Q: What does LDA give for a sheet of WReO6 [Amm2] (1 layer) (remark: doubtful)?
A: The WF is 6.13 eV.

Task: estimate the DSH result for Sb_Cu in copper metasilicate [Pmma] (site fraction 1/8) (remark: not the ground state).
Answer: M_tot per cell 6 μ_B and max. atomic spin moment m_s 0.886 μ_B

Q: What does PET-OMAD-S (machine-learned potential) give for a neutral C vacancy in Ti2CGe [R-3m] (28-atom cell, from the pure elements)?
A: The defect formation energy is 3.10 eV.

Task: estimate the HSE06 result for the Nb3B2(101) surface [P4/mbm] (film thickness 8.7 Å).
Answer: calculated bandgap 0.00 eV
In the lab, bulk Nb3B2 (P4/mbm) shows a band gap of 0 eV (metallic, no gap).

Q: What does MACE-MPA-0 (machine-learned potential) give for neutral Pt_Ge in Pt5PdGe2Si [Cm] (27-atom supercell, referenced to the pure elements)?
A: The defect formation energy is 1.16 eV.

Q: What does PBEsol give for the ScInAl(11-20) surface [P-6m2] (film thickness 11.6 Å)?
A: The DOS within ~0.2 eV of E_F is 0.579 states/eV per atom.

Q: What does GW (G₀W₀@r2SCAN) give for Si_O (site 5 of 5) in yttrium oxyorthogermanate [C2/c] (site fraction 1/20)?
A: The calculated ε(lowest unoccupied) − ε(highest occupied) is 2.623 eV.

Q: What does r2SCAN+SOC give for neutral Pd_Au in Pd4Au [Immm] (35-atom host supercell, Pd-rich regime) (remark: doubtful: it includes the strain energy of another functional's geometry)?
A: The defect formation energy is 0.02 eV.

Task: estimate the HSE06+D3 result for an atomically thin sheet of vanadium oxytrifluoride [Cmc2_1] (1L).
Answer: avg. NN distance r_NN 1.675 Å, out-of-plane distance between the outermost atoms 3.268 Å, cell length a 5.473 Å and b lattice parameter 5.701 Å

Task: estimate the SCAN+rVV10 result for neutral V_N (site 7 of 8) in HfTa2Nb5N8 [P1] (supercell size: 32 atoms).
Answer: DOS within ~0.4 eV of E_F 0.359 states/eV per atom

Q: What does PBEsol give for neutral V_Ru (5-fold site) in Zr2Ru12Si7 [P-6] (supercell size: 42 atoms)?
A: The DOS within ~0.4 eV of E_F is 0.770 states/eV per atom.

Q: What does PBEsol give for neutral H_i in Cu3P2O8 [R3] (supercell size: 26 atoms) (remark: not the ground state)?
A: The M_tot per cell is 5 μ_B and the max. atomic spin moment m_s is 0.572 μ_B.

Q: What does r²SCAN give for Pb substituting for Ga in Ga2Al4AsSb5 [Pmm2] (1 in 8)?
A: The cell length a is 4.321 Å, the b lattice parameter is 13.01 Å, the lattice parameter c is 6.103 Å, the mean dopant–neighbour distance over the 4 closest atoms is 2.898 Å and the ΔV_atom/V_atom is 1.653 %.

Q: What does r²SCAN give for Pd4Sn [Fdd2]?
A: The heat of formation is -0.36 eV atom⁻¹.

Task: estimate the rev-vdW-DF2 result for CoNi7Si2Ge2 [Pm].
Answer: DOS within ~0.4 eV of E_F 0.454 states/eV per atom

Task: estimate the MVS result for Hf_Ti in Cu3Au-type TiIr3 (site fraction 1/8).
Answer: DOS within ~0.4 eV of E_F 0.597 states/eV per atom

Q: What does LDA give for the TiGeO4(100) surface [C2/m] (film thickness 4.7 Å)?
A: The valence band maximum below the vacuum level is 6.40 eV.

Task: estimate the HSE06 result for the Zr4NbC4(001) surface [I4/m] (film thickness 4.7 Å).
Answer: WF 3.30 eV

Q: What does HSE12 give for the LaYSbO2(100) surface [I4mm] (film thickness 9.8 Å) (remark: doubtful)?
A: The WF is 2.68 eV.

Task: estimate the r²SCAN result for BeCu3Se2Te2 [C2].
Answer: average distance from Be to its 4 nearest neighbors 2.327 Å and average distance from Cu to its 4 nearest neighbors 2.454 Å

Q: What does PBEsol give for the Ti4Al5(110) surface [I4/mmm] (film thickness 18.3 Å)?
A: The specific surface energy is 2.01 J/m^2.

Task: estimate the PBEsol result for a (001)-oriented film of WNiSi (approximately 10 Å thick, indexed in the ordered unit cell, with Mo on the outermost W sites).
Answer: WF 4.46 eV

Task: estimate the AM05 result for HgGa2Se2 [C2/m].
Answer: calculated bandgap 1.07 eV

Task: estimate the r²SCAN result for Ge substituting for Sn in hexagonal Mn3Sn [P63/mmc] (1 in 6).
Answer: ΔE_sub 0.04 eV